DFT results

| formula | space group | method | remark | result |
|---|---|---|---|---|
| AlCsTe2 | C2/c | PET-OMAD-S (machine-learned potential) | - | isotropic shear modulus μ (Hill approximation) 4.71 GPa; polycrystalline Young's modulus (Hill) 12.35 GPa; ν (Hill average) 0.312; longitudinal sound speed in the polycrystalline material 1.986 km/s; polycrystalline transverse sound velocity 1.038 km/s; θD from the mean sound velocity 101.5 K |
| FeMn3Ni4 | I4/mmm | PET-OMat-S (machine-learned potential) | doubtful: it relaxed to a cell whose proportions differ from the given one's by over 8% | isotropic shear modulus μ (Hill approximation) 40.47 GPa; polycrystalline Young's modulus (Hill) 110.6 GPa; highest zone-center phonon frequency of the computed cell 290.2 1/cm; formation energy referenced to the P4/mmm phases of NiFe and NiMn 34.89 meV per atom; ν (Hill average) 0.367; longitudinal sound speed in the polycrystalline material 4.967 km/s |
| LaAlB2O6 | R-3 | PBEsol | - | isotropic shear modulus μ (Hill approximation) 58.15 GPa; polycrystalline Young's modulus (Hill) 155.6 GPa; elastic stiffness c11 331.1 GPa; elastic stiffness c12 125.0 GPa |
| CoCu5Ni6Pt2 | Cm | EAM (force field) | - | isotropic shear modulus μ (Hill approximation) 62.40 GPa; polycrystalline Young's modulus (Hill) 165.9 GPa; highest zone-center phonon frequency of the computed cell 293.2 1/cm; ν (Hill average) 0.329; longitudinal sound speed in the polycrystalline material 4.612 km/s; polycrystalline transverse sound velocity 2.328 km/s |
| Y2SiGeO7 | P43 | PBEsol | - | isotropic shear modulus μ (Hill approximation) 60.63 GPa; polycrystalline Young's modulus (Hill) 159.9 GPa; highest zone-center phonon frequency of the computed cell 959.7 1/cm; formation energy referenced to the P43212 phases of Y2Ge2O7 and Y2Si2O7 1.441 meV per atom; ν (Hill average) 0.319; longitudinal sound speed in the polycrystalline material 6.961 km/s |
| Ag4In | I4/m | PET-MAD-S 1.6 (machine-learned potential) | - | isotropic shear modulus μ (Hill approximation) 22.27 GPa; polycrystalline Young's modulus (Hill) 60.95 GPa; elastic stiffness c11 100.7 GPa; elastic stiffness c12 60.91 GPa; elastic stiffness c13 70.18 GPa; elastic stiffness c33 92.33 GPa |
| As2CaSrZn | Cmc2_1 | PET-MAD-S 1.6 (machine-learned potential) | - | isotropic shear modulus μ (Hill approximation) 30.66 GPa; polycrystalline Young's modulus (Hill) 75.39 GPa; ν (Hill average) 0.230; longitudinal sound speed in the polycrystalline material 4.377 km/s; polycrystalline transverse sound velocity 2.593 km/s; θD from the mean sound velocity 292.5 K |
| Co12Cu3Pd | P-6m2 | EAM (force field) | - | isotropic shear modulus μ (Hill approximation) 59.48 GPa; polycrystalline Young's modulus (Hill) 159.5 GPa; elastic stiffness c11 245.0 GPa; elastic stiffness c12 143.2 GPa; elastic stiffness c13 104.2 GPa; elastic stiffness c33 307.0 GPa |
| Au7Cd3 | C2/m | PET-MAD-S 1.6 (machine-learned potential) | - | isotropic shear modulus μ (Hill approximation) 15.99 GPa; polycrystalline Young's modulus (Hill) 45.67 GPa; highest zone-center phonon frequency of the computed cell 137.2 1/cm; ν (Hill average) 0.428; longitudinal sound speed in the polycrystalline material 2.854 km/s; polycrystalline transverse sound velocity 1.014 km/s |
| Ni9Si2Sb | P4/mmm | PET-OMat-S (machine-learned potential) | - | isotropic shear modulus μ (Hill approximation) 87.82 GPa; polycrystalline Young's modulus (Hill) 229.2 GPa; elastic stiffness c11 288.7 GPa; elastic stiffness c12 149.6 GPa; elastic stiffness c13 151.6 GPa; elastic stiffness c33 282.3 GPa |
| Ga3In3SeTe5 | Cm | PET-OMAD-S+D3(BJ) (machine-learned potential) | - | isotropic shear modulus μ (Hill approximation) 14.80 GPa; polycrystalline Young's modulus (Hill) 37.76 GPa; ν (Hill average) 0.276 |
| Zr3TiV6Ir2 | R3m | PET-MAD-S 1.6 (machine-learned potential) | - | isotropic shear modulus μ (Hill approximation) 54.06 GPa; polycrystalline Young's modulus (Hill) 144.2 GPa; highest zone-center phonon frequency of the computed cell 317.4 1/cm; formation energy referenced to the R-3m phases of Zr2V3Ir and Ti2V3Ir 6.106 meV per atom; ν (Hill average) 0.334; longitudinal sound speed in the polycrystalline material 5.026 km/s |
| ordered AlP0.75As0.25 | P3m1 | PET-OMat-S+D3(BJ) (machine-learned potential) | - | isotropic shear modulus μ (Hill approximation) 43.47 GPa; polycrystalline Young's modulus (Hill) 111.4 GPa; elastic stiffness c11 148.7 GPa; elastic stiffness c12 63.27 GPa; elastic stiffness c13 42.36 GPa; elastic stiffness c33 172.4 GPa |
| Ag3Au3Cu2In6Ni | R3 | PET-OMat-S (machine-learned potential) | - | isotropic shear modulus μ (Hill approximation) 15.40 GPa; polycrystalline Young's modulus (Hill) 43.31 GPa; highest zone-center phonon frequency of the computed cell 184.1 1/cm; formation energy referenced to the P3m1 phases of NiAuAgIn2 and CuAuAgIn2 -3.158 meV per atom; ν (Hill average) 0.406; longitudinal sound speed in the polycrystalline material 3.137 km/s |
| AgMg4PdPt2 | R-3m | PET-OMat-S (machine-learned potential) | - | isotropic shear modulus μ (Hill approximation) 23.95 GPa; polycrystalline Young's modulus (Hill) 66.35 GPa; elastic stiffness c11 158.7 GPa; elastic stiffness c12 74.92 GPa; elastic stiffness c13 55.53 GPa; elastic stiffness c33 177.1 GPa |
| AlSI | Pmn21 | PET-OMat-S+D3(BJ) (machine-learned potential) | - | isotropic shear modulus μ (Hill approximation) 12.82 GPa; polycrystalline Young's modulus (Hill) 31.09 GPa; ν (Hill average) 0.213 |